{"formula": "InI3", "sg": "P-3", "case": "temperature: 300", "xc": "PET-MAD, anharmonic (SCPH), on a structure that the potential relaxed and DFT didn't", "lowest static phonon frequency in the supercell at 300 K (SCPH, machine-learned potential) [1/cm]": 12, "static ω of the softest cell-doubling phonon (T = 300 K, SCPH, ML potential) [1/cm]": 21, "lattice anharmonicity σ for thermal plus zero-point displacements at 300 K by SCPH with a machine-learning force field": 0.34, "SCPH phonon free energy at 300 K using a machine learning interatomic potential [meV/atom]": -82.2, "σ^A (300 K, SCPH, MLIP, no zero-point motion)": 0.34}
{"formula": "InBi3 intermetallic", "sg": "R-3m, #166", "case": "temperature: 300", "xc": "PET-MAD, anharmonic (SCPH), on a structure that the potential relaxed and DFT didn't", "lowest static phonon frequency in the supercell at 300 K (SCPH, machine-learned potential) [1/cm]": 12, "static ω of the softest cell-doubling phonon (T = 300 K, SCPH, ML potential) [1/cm]": 12, "lattice anharmonicity σ for thermal plus zero-point displacements at 300 K by SCPH with a machine-learning force field": 0.46, "SCPH phonon free energy at 300 K using a machine learning interatomic potential [meV/atom]": -99.7, "lowest temperature of dynamical stability from SCPH with an MLIP [K]": 0.0, "σ^A (300 K, SCPH, MLIP, no zero-point motion)": 0.45}
{"formula": "Mn3FeO4 (manganese iron oxide)", "sg": "I-42m, #121", "case": "temperature: 300", "xc": "PET-OMat, anharmonic (SCPH), on a structure that the potential relaxed and DFT didn't", "lowest static phonon frequency in the supercell at 300 K (SCPH, machine-learned potential) [1/cm]": 36, "static ω of the softest cell-doubling phonon (T = 300 K, SCPH, ML potential) [1/cm]": 68, "static SCPH frequency of the lowest zone-center optical mode (when polar) at 300 K using an MLIP [1/cm]": 109, "lattice anharmonicity σ for thermal plus zero-point displacements at 300 K by SCPH with a machine-learning force field": 0.34, "SCPH phonon free energy at 300 K using a machine learning interatomic potential [meV/atom]": 11.8, "lowest temperature of dynamical stability from SCPH with an MLIP [K]": 0.0}
{"formula": "cubic antiperovskite AuCa3N", "case": "temperature: 300", "xc": "PET-MAD, anharmonic (SCPH), on a structure that the potential relaxed and DFT didn't", "lowest static phonon frequency in the supercell at 300 K (SCPH, machine-learned potential) [1/cm]": -33, "static ω of the softest cell-doubling phonon (T = 300 K, SCPH, ML potential) [1/cm]": -33, "lattice anharmonicity σ for thermal plus zero-point displacements at 300 K by SCPH with a machine-learning force field": 0.38, "lowest temperature of dynamical stability from SCPH with an MLIP [K]": 1880, "σ^A (300 K, SCPH, MLIP, no zero-point motion)": 0.39}
{"formula": "SrAs2 (strontium arsenide)", "sg": "P21/c, #14", "case": "temperature: 300", "xc": "PET-OMAD, anharmonic (SCPH), on a structure that the potential relaxed and DFT didn't", "lowest static phonon frequency in the supercell at 300 K (SCPH, machine-learned potential) [1/cm]": -21, "static ω of the softest cell-doubling phonon (T = 300 K, SCPH, ML potential) [1/cm]": -10, "static SCPH frequency of the lowest zone-center optical mode (when polar) at 300 K using an MLIP [1/cm]": -21, "lattice anharmonicity σ for thermal plus zero-point displacements at 300 K by SCPH with a machine-learning force field": 0.37, "σ^A (300 K, SCPH, MLIP, no zero-point motion)": 0.37}
{"formula": "CaCdC2N4", "sg": "R-3m, #166", "case": "temperature: 300", "xc": "PET-OMAD, anharmonic (SCPH), on a structure that the potential relaxed and DFT didn't", "lowest static phonon frequency in the supercell at 300 K (SCPH, machine-learned potential) [1/cm]": 23, "static ω of the softest cell-doubling phonon (T = 300 K, SCPH, ML potential) [1/cm]": 23, "static SCPH frequency of the lowest zone-center optical mode (when polar) at 300 K using an MLIP [1/cm]": 41, "lattice anharmonicity σ for thermal plus zero-point displacements at 300 K by SCPH with a machine-learning force field": 0.25, "SCPH phonon free energy at 300 K using a machine learning interatomic potential [meV/atom]": 67.6, "lowest temperature of dynamical stability from SCPH with an MLIP [K]": 0.0}
{"formula": "CsFeO2 (cesium iron oxide)", "sg": "Fd-3m, #227", "case": "temperature: 300", "xc": "PET-OMat, anharmonic (SCPH), on a structure that the potential relaxed and DFT didn't", "lowest static phonon frequency in the supercell at 300 K (SCPH, machine-learned potential) [1/cm]": -55, "static ω of the softest cell-doubling phonon (T = 300 K, SCPH, ML potential) [1/cm]": -55, "lattice anharmonicity σ for thermal plus zero-point displacements at 300 K by SCPH with a machine-learning force field": 0.42, "σ^A (300 K, SCPH, MLIP, no zero-point motion)": 0.46}
{"formula": "Ti4N3 (titanium nitride)", "sg": "Cmmm, #65", "case": "temperature: 300", "xc": "PET-OMAD, anharmonic (SCPH), on a structure that the potential relaxed and DFT didn't", "lowest static phonon frequency in the supercell at 300 K (SCPH, machine-learned potential) [1/cm]": 91, "static ω of the softest cell-doubling phonon (T = 300 K, SCPH, ML potential) [1/cm]": 110, "lattice anharmonicity σ for thermal plus zero-point displacements at 300 K by SCPH with a machine-learning force field": 0.16, "SCPH phonon free energy at 300 K using a machine learning interatomic potential [meV/atom]": 55.5, "lowest temperature of dynamical stability from SCPH with an MLIP [K]": 0.0, "σ^A (300 K, SCPH, MLIP, no zero-point motion)": 0.14}